Calculated properties

AM05 predicts that MnFeNi₄Ga₂ (P4/mmm, No. 123) (+3% uniaxial strain along [001], other dimensions held) has a spin polarization around the Fermi energy of -51.83 % and a largest local magnetic moment (spin contribution) of 3.346 Bohr magnetons.
r²SCAN gives Tl2CuNiCl6 (P-3m1) (remark: doubtful) a spin polarization around the Fermi energy of -99.98 %.
HSE06 predicts that Sc2MnCdC (P4/mmm) (on the lattice of Sc2MnAuC) has a spin polarization around the Fermi energy of 24.47 % and a largest local magnetic moment (spin contribution) of 3.209 Bohr magnetons.
PBEsol predicts that CdCoF₅ (Immm, No. 71) (remark: doubtful: two programs disagree under PBEsol) has a spin polarization around the Fermi energy of -85.40 %.
PBEsol predicts that BaOsFeO₆ (P-31m, No. 162) has a spin polarization around the Fermi energy of -24.01 % and a largest local magnetic moment (spin contribution) of 2.155 Bohr magnetons.
r²SCAN gives RuRh₄Ni₅ (P3m1, No. 156) (+2.25% biaxial strain in the (0001) plane) a spin polarization around the Fermi energy of -34.49 %, a largest local magnetic moment (spin contribution) of 1.026 Bohr magnetons, a ΔE vs. the undeformed cell of 16.21 meV per atom and an average in-plane stress (σxx + σyy)/2 (tensile > 0) of 8.650 GPa.
r²SCAN gives ScInGaTiO₆ (R3, No. 146) a spin polarization around the Fermi energy of 93.93 % and a largest local magnetic moment (spin contribution) of 0.721 Bohr magnetons.
r²SCAN gives MgFeF₆ (R-3, No. 148) a spin polarization around the Fermi energy of 100 % and a largest local magnetic moment (spin contribution) of 3.501 Bohr magnetons.
GAM predicts that MnRhAsO (Pmmn) (spins parallel) (remark: doubtful) has a spin polarization around the Fermi energy of 35.78 %.
PBEsol predicts that Nb₂CoIrNi₈ (P-4m2, No. 115) has a spin polarization around the Fermi energy of -27.29 % and a largest local magnetic moment (spin contribution) of 1.446 Bohr magnetons.
HSEsol predicts that UPtGa₅ (P4/mmm, No. 123) has a spin polarization around the Fermi energy of -5.30 %.
r²SCAN predicts that Zr₂TaMn₃ (P4/mmm, No. 123) has a spin polarization around the Fermi energy of -35.30 %.
HSE06 gives MnCo₂Ni₉ (P4/mmm, No. 123) (at 4 GPa) a spin polarization around the Fermi energy of -25.89 % and a largest local magnetic moment (spin contribution) of 3.901 Bohr magnetons.
PBEsol predicts that Cr₅Ir (P4/mmm, No. 123) (at 4 GPa) has a spin polarization around the Fermi energy of 4.80 %.
HISS gives HoFe₃B₂ (P6/mmm, No. 191) a spin polarization around the Fermi energy of -60.30 % and a largest local magnetic moment (spin contribution) of 3.196 Bohr magnetons.
PBEsol gives FePt₆Ni (P4/mmm, No. 123) (-1% biaxial strain in the (001) plane) (remark: doubtful) a spin polarization around the Fermi energy of -23.13 %.
PBEsol gives Fe4CoAl2 (R-3m) a spin polarization around the Fermi energy of 12.44 %, a largest local magnetic moment (spin contribution) of 2.051 Bohr magnetons, a MAE per atom (> 0 for easy axis) of 0.089 meV per atom, a volumetric magnetocrystalline anisotropy Kmc (positive for easy axis, negative for easy plane) of 1.272 MJ/m³ and a local orbital moment on the most magnetic species of 0.042 Bohr magnetons.
HSE06 gives YRu₃AlSb (P-6m2, No. 187) a spin polarization around the Fermi energy of -15.50 % and a largest local magnetic moment (spin contribution) of 0.499 Bohr magnetons.
SCAN gives Y2Co3RuGe4 (P-4m2) a spin polarization around the Fermi energy of 13.57 % and a largest local magnetic moment (spin contribution) of 0.679 Bohr magnetons.
r²SCAN+rVV10 gives CoNiCl6 (P-31m) a spin polarization around the Fermi energy of 70.26 % and a largest local magnetic moment (spin contribution) of 1.015 Bohr magnetons.
HISS gives VCrPt₆ (P-6m2, No. 187) a spin polarization around the Fermi energy of 47.38 % and a largest local magnetic moment (spin contribution) of 3.591 Bohr magnetons.
WC gives Ta₂Co₆B (Fm-3m, No. 225) (spins ferromagnetic) (remark: doubtful: differences from other cells or methods may come from unequal k-meshes, smearings or other settings) a spin polarization around the Fermi energy of -12.13 % and a largest local magnetic moment (spin contribution) of 0.080 Bohr magnetons.
SCAN+rVV10 gives NiAgPd₂Au₂ (P3m1, No. 156) (remark: doubtful) a spin polarization around the Fermi energy of -72.78 %.
PBEsol gives CaMg6Pr (P-6m2) a spin polarization around the Fermi energy of 61.19 % and a largest local magnetic moment (spin contribution) of 2.154 Bohr magnetons.